Calculated properties

compound  case  method  remark  binding energy (positive if bound) relative to 2 free Cl atoms (charge 0 before and after) [eV]  binding energy (positive if bound) relative to 2 free Cl atoms (Fermi level at the VBM of Si) [eV]  binding energy (positive if bound) relative to 2 free Cl atoms (Fermi level at mid-gap of Si) [eV]  binding energy (positive if bound) relative to 2 free Cl atoms (Fermi level at the CBM of Si) [eV]
2 Cl added to a regular Si-Si bond near the interface of SiO2 on the (001) face of Si (model 2)  depth in Si = 1.9 Å, relative to interface 1  r²SCAN  one site in one model; its depth differs with its charge; not checked against measurements  4.44  4.44  4.44  4.44